Relaxed structures from a DFT study of an In vacancy near the interface of Al2O3 on As-terminated In0.5Ga0.5As(001)

They can include metastable forms and reference structures, such as a clean host or a free molecule. Learned potentials proposed many of the starting structures, and made any amorphous part.

A periodic cell (Al58As56Ga24H4In23O81, net moment 1 μB), relaxed in HSE06:
246
Lattice="11.849 0 0 0 11.7451 0 -0.5169 -0.4714 31.2563" pbc="T T T"
As 4.035 4.555 0.047
As 1.047 0.682 0.314
As 8.384 7.747 0.349
As 10.693 4.715 0.439
H 5.204 5.473 0.364
As 8.633 1.709 0.47
As 0.617 6.459 0.527
As 3.639 9.569 0.75
As 10.106 9.491 0.872
Ga 3.132 0.114 1.314
In 6.248 2.693 1.295
In 5.992 8.688 1.516
In 11.797 2.647 1.639
Ga 2.596 5.568 1.74
Ga 8.916 11.447 1.837
Ga 9.136 5.868 1.915
In 0.5 8.553 2.355
As 4.408 1.444 2.932
As 4.258 7.049 2.948
As 7.489 4.287 3.026
As 7.379 10.101 3.239
As 1.428 4.075 3.281
As 10.271 1.199 3.362
As 10.293 7.269 3.516
Ga 2.674 8.396 4.332
In 5.765 5.611 4.54
Ga 2.908 2.688 4.564
Ga 8.724 2.753 4.612
As 11.745 11.451 4.633
In 5.691 11.57 4.571
Ga 8.761 8.684 4.747
In 11.712 5.545 4.807
As 3.981 10.033 5.866
As 1.345 1.198 6.025
As 7.299 1.299 6.055
As 4.197 4.16 6.103
As 1.479 7.108 6.114
As 7.295 7.172 6.077
As 10.174 10.259 6.146
As 10.002 4.174 6.183
In 5.634 8.655 7.458
Ga 2.741 11.468 7.494
Ga 8.684 -0.086 7.569
In 5.765 2.731 7.613
In 11.648 2.709 7.571
Ga 2.824 5.649 7.563
Ga 8.643 5.725 7.58
In -0.123 8.621 7.554
As 7.296 10.114 8.943
As 4.109 1.231 8.99
As 1.408 4.206 9.003
As 4.148 7.148 9.013
As 10.05 7.193 9.008
As 10.064 1.286 9.074
As 7.314 4.252 9.074
As 1.423 10.079 9.068
Ga 2.769 2.741 10.471
Ga 8.712 2.791 10.503
In 5.696 5.707 10.546
In 11.625 5.672 10.473
Ga 2.782 8.575 10.51
Ga 8.664 8.678 10.475
In 5.751 11.564 10.5
In 11.663 11.556 10.529
As 4.191 10.03 11.941
As 1.373 1.351 11.96
As 7.333 1.361 11.963
As 4.111 4.196 12.002
As 10.077 4.195 12.003
As 1.353 7.129 11.956
As 7.295 7.205 11.963
As 10.048 10.122 11.989
Ga 2.797 -0.18 13.267
Ga 8.739 -0.049 13.438
Ga 2.661 5.631 13.446
Ga 8.649 5.689 13.367
In 5.778 2.806 13.516
In -0.208 8.619 13.459
In -0.18 2.772 13.569
In 5.747 8.623 13.558
As 4.123 1.232 14.773
As 9.957 7.118 14.842
As 1.407 10.227 14.761
As 4.003 7.094 14.885
As 7.39 10.255 14.864
As 7.294 4.399 15.016
As 10.104 1.326 15.106
As 1.362 4.231 15.117
Ga 2.837 8.844 16.22
Ga 8.764 8.762 16.279
In 5.611 -0.214 16.352
Ga 2.761 2.512 16.401
Ga 8.675 2.92 16.449
In 5.502 5.714 16.548
In 11.503 5.776 16.47
In -0.095 -0.241 16.564
As 0.727 7.978 17.453
As 6.56 7.969 17.498
H 8.412 0.325 17.74
As 4.538 3.524 17.739
As 2.1 0.56 17.77
As 7.298 1.357 17.764
As 4.644 9.583 17.819
As 10.625 9.467 17.868
As 9.965 4.525 18.25
H 1.052 7.691 18.904
Al 2.998 3.978 19.445
O 9.598 -0.208 19.749
O 1.398 4.691 19.762
O 6.868 5.938 19.841
Al -0.178 3.777 19.872
Al 6.901 7.88 19.908
O -0.023 1.99 19.963
Al 8.621 5.75 20
Al 1.545 1.072 20.072
Al 7.446 1.766 20.199
O 6.926 9.657 20.184
O 4.53 0.372 20.326
O 8.761 7.529 20.413
Al 10.383 1.088 20.514
O 9.105 2.368 20.538
Al 8.328 10.703 20.522
O 2.741 2.507 20.614
O 3.812 5.198 20.556
O 6.082 2.811 20.722
Al 5.638 10.861 20.677
Al 4.481 1.982 20.778
Al 5.463 5.787 20.888
O 7.129 0.196 20.978
Al 2.126 5.875 21.05
O 5.44 7.554 21.096
O 1.103 -0.091 21.286
O 2.632 7.554 21.425
O 11.131 3.896 21.596
O 8.726 4.998 21.631
O 0.389 6.421 21.6
Al 9.816 8.289 21.687
O -0.33 8.918 21.86
O 9.113 9.922 21.9
Al 9.31 3.354 22.035
Al 4.137 8.352 22.037
O 4.735 10.072 22.052
O 10.478 0.788 22.292
O 6.219 5.158 22.412
Al 1.072 7.888 22.394
Al 0.614 10.436 22.383
O 4.392 2.692 22.5
Al 6.16 3.357 22.475
O 1.982 4.8 22.508
Al 0.177 5.021 22.629
O 7.776 2.589 22.686
Al 2.714 3.248 22.784
Al 7.895 5.929 22.954
O 9.246 7.21 23.007
O 1.905 9.438 23.045
Al 11.402 1.889 23.337
O 1.231 2.475 23.313
Al 9.692 10.904 23.255
Al 4.777 11.018 23.617
O 10.09 3.041 23.683
O 4.094 7.754 23.743
O 5.871 0.787 23.791
O 11.375 10.768 23.836
O 8.457 0.101 24.077
Al 7.43 1.552 24.089
O 1.231 7.328 24.086
O 3.527 0.557 24.151
O 7.062 7.103 24.238
O 6.097 3.179 24.329
O 11.421 5.215 24.31
O 8.289 4.889 24.421
O 6.114 10.062 24.411
Al 4.63 1.976 24.497
O 9.007 9.5 24.536
O 3.223 3.339 24.632
Al 8.765 7.776 24.635
Al 2.559 8.6 24.576
Al 5.378 7.208 24.816
Al 9.947 4.324 24.909
O 3.741 10.005 24.869
O -0.03 1.43 25.003
Al 7.686 10.517 25.009
Al 1.502 2.43 25.21
Al 6.671 4.619 25.166
O 5.119 5.5 25.314
Al 0.81 6.11 25.311
Al -0.155 -0.244 25.413
Al 2.997 -0.261 25.692
Al 3.579 4.657 25.827
O 7.814 1.68 25.918
O 2.471 5.955 25.931
O 9.523 7.047 25.98
Al 5.297 9.883 26.019
O 1.33 10.795 25.971
O 0.954 3.747 26.21
O 2.439 1.35 26.28
O 4.932 2.047 26.328
O 5.31 8.127 26.339
O 2.202 8.49 26.336
O 10.304 0.099 26.5
O 9.833 3.479 26.453
Al 9.469 1.7 26.646
O 7.077 10.288 26.639
O 6.832 4.107 26.818
O 0.279 6.765 26.864
O 4.393 11.152 26.894
Al 6.524 2.352 26.959
Al 10.584 7.588 27.236
O 11.128 9.293 27.265
Al 1.113 9.599 27.366
Al 3.438 2.088 27.547
O 3.406 3.902 27.463
Al 2.112 7.028 27.475
Al 1.091 3.726 27.953
Al 10.586 10.851 27.995
Al 5.188 7.67 28.077
O 3.802 6.597 28.239
Al 9.668 3.761 28.315
Al 7.662 10.081 28.308
O 9.309 2 28.392
Al 6.753 4.934 28.38
O 0.415 11.164 28.41
O 6.584 6.666 28.486
O 8.394 8.542 28.45
O 1.776 2.164 28.607
O 6.829 2.118 28.678
O 11.335 4.151 28.669
O 1.632 5.389 28.664
O 1.756 8.497 28.69
O 9.025 11.171 28.72
Al 4.721 11.279 28.658
O 8.462 4.984 28.789
O 10.357 6.808 28.833
O 4.675 9.202 28.821
O 4.382 1.389 28.893
Al 3.567 4.977 28.971
O 5.35 4.235 29.149
Al 8.469 6.933 29.143
O 6.51 11.242 29.052
O 2.94 11.077 29.185
Al 1.514 0.496 29.346
Al 7.996 0.85 29.321
Al -0.098 5.764 29.374
Al 3.034 9.325 29.619
Al 5.428 2.529 29.782
H 9.841 9.431 30.695

A periodic cell (Al116As112Ga48H8In47O162, charge +3), relaxed in HSE06:
493
Lattice="11.849 11.7451 0 -11.849 11.7451 0 -0.5169 -0.4714 31.2563" pbc="T T T"
As 4.165 4.762 0.205
As 0.935 12.48 0.215
As -3.901 13.823 0.22
As 4.173 16.497 0.215
As -3.751 7.767 0.273
As -10.934 12.517 0.263
As 7.934 13.676 0.263
As -3.769 19.373 0.259
As -1.198 4.945 0.356
H 5.257 5.806 0.383
As 0.698 6.581 0.423
As -1.154 16.619 0.398
H 5.267 17.541 0.388
As 0.693 18.304 0.478
As 3.467 9.351 0.625
As 9.554 9.574 0.553
As -2.257 9.717 0.631
As -8.456 9.442 0.716
Ga 8.001 11.405 1.223
In 0.323 3.032 1.272
In -0.026 14.513 1.542
In 5.769 8.645 1.551
In -6.086 8.776 1.574
Ga 2.659 11.48 1.587
In -6.088 14.748 1.631
Ga -9.159 11.6 1.667
Ga -3.317 11.781 1.736
In 5.697 14.73 1.692
In -0.124 8.678 1.834
Ga 2.642 5.785 1.881
Ga -2.807 6.031 1.888
Ga 2.626 17.489 1.906
Ga -2.829 17.644 1.876
In -0.128 20.395 1.916
As -7.672 13.116 3.017
As 4.105 13.095 2.994
As -4.457 4.47 3.085
As -1.747 13.159 3.094
As -4.444 16.155 3.129
As 4.191 7.209 3.216
As -4.594 10.212 3.201
As 7.238 10.185 3.188
As 4.173 18.986 3.178
As 1.435 4.178 3.323
As 1.41 10.167 3.301
As 1.433 15.872 3.28
As 1.377 21.98 3.398
As -1.673 7.383 3.507
As -1.67 19.029 3.491
In 5.634 11.707 4.597
As 11.657 11.72 4.609
Ga -3.13 14.579 4.597
In 5.756 5.739 4.699
Ga 2.813 8.685 4.694
Ga 8.77 8.803 4.735
In -6.158 11.696 4.659
In -0.249 11.655 4.66
Ga -8.985 14.464 4.659
Ga 2.857 14.502 4.698
In 5.7 17.54 4.714
Ga 2.825 20.402 4.745
In -0.126 5.742 4.761
Ga -3.192 8.813 4.785
In -0.097 17.386 4.776
Ga 8.383 14.976 4.951
As 7.348 7.297 6.135
As 4.16 10.195 6.14
As 10.266 10.293 6.12
As -10.454 12.93 6.093
As -4.504 13.126 6.096
As 1.437 13.057 6.124
As 7.335 13.098 6.074
As 4.18 4.209 6.159
As -1.76 4.347 6.245
As 1.475 7.214 6.183
As -4.538 7.258 6.17
As -7.677 10.175 6.153
As -1.786 10.227 6.209
As -1.799 15.998 6.16
As 4.21 15.97 6.166
As 1.485 18.911 6.178
In -0.155 2.748 7.602
Ga 2.821 5.72 7.611
In -0.165 8.701 7.623
In 5.753 8.732 7.631
Ga 2.782 11.619 7.64
Ga -3.156 11.684 7.636
Ga 8.793 11.709 7.598
In -0.149 14.543 7.606
Ga -3.142 17.53 7.604
Ga 2.833 17.451 7.644
In -0.095 20.408 7.635
Ga -3.171 5.847 7.7
In -6.099 8.723 7.675
Ga -9.049 11.545 7.677
In -6.06 14.54 7.657
In 5.774 14.545 7.69
As 1.428 4.259 9.042
As 7.408 10.207 9.027
As -4.503 4.315 9.12
As 4.17 7.207 9.053
As -1.767 7.27 9.13
As -10.412 10.127 9.149
As -4.496 10.204 9.105
As 1.431 10.152 9.104
As -7.692 13.075 9.093
As -1.76 13.11 9.078
As 4.171 13.065 9.117
As 10.101 13.113 9.109
As 1.43 16.02 9.078
As -4.502 16.07 9.089
As 4.163 18.947 9.085
As -1.772 18.994 9.066
In -0.198 5.708 10.541
Ga 2.799 8.641 10.547
Ga -3.109 14.594 10.535
In -0.199 17.478 10.542
In -0.166 -0.122 10.591
Ga 2.797 2.82 10.553
Ga -3.113 2.854 10.568
In -6.134 5.76 10.611
In 5.724 5.763 10.58
Ga 8.728 8.737 10.565
Ga -3.141 8.752 10.61
In -6.084 11.631 10.614
In -0.176 11.635 10.559
In 5.814 11.623 10.583
Ga 2.801 14.572 10.565
Ga 2.804 20.365 10.597
As -4.53 7.247 12.026
As 1.39 7.176 11.989
As -7.642 10.075 12.014
As 4.227 10.074 11.973
As -10.446 13.148 12.01
As 1.402 13.141 11.999
As -4.473 13.17 12.016
As 7.385 13.157 12.029
As -1.75 15.99 12.042
As 1.379 18.918 12.023
As -4.524 18.999 11.998
As -1.742 4.24 12.063
As 4.146 4.27 12.053
As -1.747 10.201 12.066
As 10.095 10.184 12.061
As 4.146 16.009 12.077
Ga -9.038 11.607 13.333
Ga 2.826 11.605 13.306
Ga -3.176 5.733 13.432
Ga -3.177 17.48 13.414
Ga 2.692 5.691 13.499
In -0.163 8.664 13.501
Ga 8.777 11.743 13.515
Ga -3.079 11.755 13.507
Ga 2.687 17.428 13.52
In -0.169 20.412 13.521
In -0.15 2.809 13.623
In -6.08 8.66 13.619
In 5.774 8.661 13.595
In -6.042 14.602 13.556
In -0.153 14.559 13.603
In 5.811 14.595 13.567
As -10.412 10.261 14.828
As 1.452 10.256 14.805
As -7.69 13.019 14.803
As 4.159 13.01 14.8
As 4.034 7.147 14.931
As -1.851 7.167 14.876
As -4.431 10.288 14.904
As 7.416 10.281 14.902
As -1.861 18.908 14.878
As 4.025 18.891 14.948
As -4.529 16.181 15.049
As 1.403 4.268 15.146
As -4.526 4.429 15.06
As -1.702 13.111 15.145
As -1.7 1.358 15.156
As 1.395 16.002 15.151
Ga -3.048 8.8 16.32
Ga 8.794 8.793 16.324
Ga -8.992 8.88 16.301
Ga 2.863 8.879 16.287
In -6.213 11.565 16.383
In 5.635 11.559 16.382
Ga -9.054 14.293 16.425
Ga 2.795 14.283 16.425
Ga -3.133 2.953 16.482
In -0.309 5.807 16.494
Ga -3.135 14.704 16.472
In -0.313 17.549 16.492
In 5.523 5.736 16.572
In -11.92 11.527 16.622
In -0.063 11.529 16.598
In 5.524 17.479 16.581
As -5.258 7.987 17.511
As 0.758 8.005 17.493
As 6.588 7.985 17.512
As 0.751 19.744 17.502
H -3.409 12.097 17.726
H 8.44 12.088 17.73
As -9.707 12.332 17.783
As 2.144 12.324 17.779
As -4.52 13.13 17.755
As 7.33 13.122 17.759
As -7.266 15.277 17.762
As 4.582 15.27 17.763
As -1.184 9.493 17.914
As -7.147 9.609 17.869
As 4.7 9.605 17.866
As -1.193 21.229 17.924
As -1.848 4.516 18.246
As -1.851 16.262 18.244
H 1.086 7.721 18.943
H 1.073 19.451 18.952
Al 3.013 3.954 19.444
Al 3.013 15.699 19.445
O -2.26 11.501 19.734
O 9.593 11.504 19.739
O 1.411 4.658 19.758
O -4.971 5.901 19.827
O 1.411 16.404 19.757
O -4.97 17.648 19.828
Al -0.161 3.738 19.866
Al -4.935 7.842 19.91
Al 6.914 7.844 19.91
Al -0.161 15.484 19.861
O -0.006 1.951 19.964
Al -3.215 5.713 19.971
O -0.006 13.696 19.956
Al -3.214 17.461 19.971
Al -10.281 12.788 20.081
Al 1.569 12.789 20.076
O -4.915 9.611 20.198
O 6.937 9.614 20.194
Al -4.39 13.488 20.184
Al 7.462 13.487 20.186
O -7.347 12.09 20.317
O 4.512 12.097 20.312
O -3.075 7.486 20.394
O -3.076 19.232 20.401
Al -1.454 1.047 20.495
O -2.72 2.333 20.518
Al -3.53 10.671 20.513
Al 8.323 10.671 20.516
Al -1.454 12.79 20.488
O -2.72 14.077 20.511
O 3.822 5.16 20.57
Al -6.237 10.813 20.612
Al 5.617 10.818 20.61
O 3.823 16.906 20.569
O -9.102 14.244 20.671
O 2.75 14.244 20.669
O -5.76 14.535 20.705
O 6.097 14.538 20.71
Al -7.35 13.698 20.766
Al 4.504 13.705 20.763
Al -6.373 5.745 20.878
Al 5.475 5.747 20.876
O -4.74 11.911 20.933
O 7.115 11.911 20.94
Al 2.13 5.834 21.05
O -6.397 7.508 21.094
O 5.449 7.511 21.088
Al 2.132 17.58 21.051
O -10.721 11.611 21.278
O 1.13 11.614 21.274
O 2.627 7.513 21.413
O 2.632 19.257 21.424
O -0.698 3.852 21.594
O -3.104 4.956 21.598
O 0.389 6.376 21.607
O -0.698 15.597 21.588
O -3.103 16.7 21.596
O 0.392 18.122 21.608
Al -2.019 8.247 21.658
Al -2.016 19.993 21.664
O -0.318 8.877 21.847
O -2.722 9.875 21.873
O 9.13 9.878 21.877
O -0.315 20.621 21.855
Al -2.515 3.319 22.009
Al -7.707 8.309 22.016
Al 4.136 8.316 22.004
O -7.126 10.03 22.013
O 4.726 10.034 22.008
Al -2.514 15.062 22.002
O -1.357 0.738 22.276
O -1.354 12.479 22.268
O -5.605 5.123 22.408
Al 1.071 7.84 22.394
Al 0.639 10.39 22.356
O -5.605 16.867 22.405
Al 1.075 19.583 22.402
Al 0.642 22.133 22.363
O 1.988 4.75 22.504
O -7.431 14.384 22.505
O 4.423 14.389 22.504
Al -5.67 15.067 22.454
Al 6.183 15.068 22.461
O 1.99 16.496 22.504
Al 0.192 4.975 22.632
O -4.057 14.289 22.634
O 7.795 14.292 22.647
Al 0.193 16.718 22.628
Al 2.708 3.177 22.703
Al 2.715 14.925 22.706
Al -3.926 5.887 22.913
Al -3.921 17.632 22.911
O -2.594 7.166 22.981
O -9.935 9.385 23.047
O 1.915 9.387 23.032
O -2.584 18.909 22.986
Al -2.116 10.856 23.205
Al 9.734 10.861 23.21
Al -0.436 1.844 23.32
O 1.244 2.406 23.297
Al -0.431 13.585 23.313
O 1.246 14.157 23.294
Al -7.068 10.966 23.574
Al 4.791 10.973 23.568
O -1.749 2.994 23.667
O -7.749 7.72 23.729
O 4.095 7.718 23.713
O -1.749 14.731 23.657
O -0.445 10.729 23.81
O -5.962 12.475 23.751
O 5.895 12.484 23.762
O -0.443 22.477 23.817
O -3.388 11.755 24
O 8.472 11.765 24.021
Al -4.381 13.214 23.997
Al 7.473 13.224 24.015
O 1.226 7.284 24.1
O -8.319 12.247 24.12
O 3.54 12.254 24.11
O 1.236 19.019 24.103
O -4.768 18.769 24.246
O -0.4 5.16 24.322
O -4.769 7.027 24.263
O -5.731 14.885 24.31
O 6.122 14.894 24.32
O -0.402 16.898 24.318
O -3.53 4.849 24.377
O -5.736 9.986 24.367
O 6.122 9.995 24.36
Al -7.218 13.676 24.416
Al 4.637 13.682 24.426
O -3.529 16.59 24.374
Al 2.573 8.56 24.547
O -2.813 9.427 24.526
O 9.039 9.428 24.524
O 3.217 3.281 24.605
Al -3.053 7.707 24.619
Al -9.276 8.553 24.56
O 3.224 15.033 24.607
Al -3.053 19.453 24.621
Al -6.466 7.184 24.802
Al 5.381 7.173 24.774
O 3.757 9.962 24.843
Al -1.891 4.287 24.88
O -8.098 9.961 24.857
Al -4.153 10.436 24.939
Al 7.702 10.439 24.944
Al -1.891 16.017 24.874
O -0.038 1.406 25.006
O -0.03 13.148 24.998
Al -5.174 4.647 25.087
Al -5.177 16.383 25.076
Al 1.534 2.385 25.189
Al 1.533 14.134 25.185
O 5.097 5.468 25.251
Al 0.816 6.066 25.334
O 5.103 17.221 25.269
Al 0.827 17.792 25.329
Al -11.977 11.464 25.386
Al -0.125 11.462 25.38
Al -8.837 11.44 25.671
Al 3.017 11.443 25.654
Al 3.59 4.598 25.787
O -3.945 13.4 25.787
O 7.904 13.408 25.812
Al 3.597 16.345 25.795
O 2.478 5.894 25.948
O -2.263 6.968 25.945
O 1.352 10.739 25.936
Al -6.545 9.844 25.985
Al 5.306 9.837 25.972
O -10.508 10.744 25.964
O 2.487 17.642 25.957
O -2.282 18.725 25.965
O 0.996 3.68 26.227
O -6.912 13.693 26.247
O 1.001 15.433 26.226
O -6.538 8.091 26.342
O 5.319 8.08 26.307
O 2.216 8.43 26.305
O -9.4 13.039 26.281
O 2.456 13.042 26.267
O 4.943 13.71 26.262
O 2.215 20.178 26.322
O -1.985 3.453 26.433
O -1.983 15.184 26.426
O -1.517 11.78 26.473
O 10.334 11.783 26.485
Al -2.308 1.665 26.577
O 7.097 10.247 26.584
O -4.756 10.26 26.581
Al -2.32 13.398 26.574
Al -5.293 14.073 26.716
Al 6.559 14.089 26.742
O -5.037 15.834 26.725
O 6.817 15.85 26.742
O -7.46 11.082 26.897
O 4.409 11.1 26.866
O 0.31 18.417 26.93
O 0.302 6.667 26.957
Al -1.262 7.547 27.228
Al -1.243 19.272 27.229
O -0.7 9.237 27.261
Al 1.136 9.548 27.331
O -0.704 20.974 27.276
Al 1.132 21.286 27.344
O 3.514 3.836 27.436
O 3.522 15.589 27.445
Al 2.176 6.989 27.454
Al -8.336 13.765 27.51
Al 3.499 13.771 27.51
Al 2.159 18.732 27.465
Al 1.115 3.639 27.961
Al 5.22 7.606 28.035
Al -1.222 10.815 27.971
Al 10.621 10.806 27.973
Al 1.103 15.381 27.964
Al -6.656 7.621 28.074
O 3.841 6.523 28.248
Al -4.169 10.021 28.237
Al 7.671 10.014 28.242
Al -2.157 3.719 28.264
Al -5.1 4.846 28.337
O -2.476 13.667 28.347
Al -2.16 15.439 28.261
Al -5.098 16.559 28.323
O 3.823 18.27 28.271
O -2.472 1.935 28.355
O -5.273 6.577 28.45
O -3.476 8.466 28.381
O 8.344 8.458 28.422
O -11.404 11.104 28.419
O 0.464 11.106 28.379
O -4.954 13.76 28.388
O 6.9 13.782 28.427
O -5.261 18.294 28.405
O 1.841 2.114 28.622
O 1.791 8.437 28.647
Al 4.749 11.206 28.619
O 1.853 13.859 28.604
O -0.495 4.11 28.656
O 1.709 5.251 28.703
O -2.803 11.109 28.697
O 9.045 11.102 28.705
Al -7.108 11.203 28.651
O -0.504 15.837 28.66
O -3.391 16.63 28.74
O 1.689 16.989 28.724
O 1.777 20.187 28.671
O -3.392 4.906 28.754
O -1.529 6.762 28.817
O -7.17 9.143 28.848
O 4.723 9.148 28.778
O -1.527 18.492 28.82
Al 3.617 4.879 28.947
O -7.405 13.069 28.893
O 4.444 13.071 28.89
O -5.309 11.168 29.004
O 6.546 11.187 29
Al 3.596 16.626 28.955
Al -3.422 6.859 29.081
Al 8.016 12.554 29.147
Al -3.431 18.567 29.054
Al -0.059 5.765 29.23
O -8.883 11.042 29.226
O 2.986 11.026 29.181
Al -3.85 12.55 29.163
O -6.43 15.823 29.207
O 5.426 15.834 29.222
Al -10.304 12.198 29.329
Al 1.558 12.188 29.328
Al -0.092 17.467 29.308
Al -8.819 9.282 29.62
Al 3.074 9.265 29.565
Al -6.174 14.079 29.657
Al 5.644 14.096 29.652
H -2.399 9.452 30.447
H -2.401 21.011 30.372
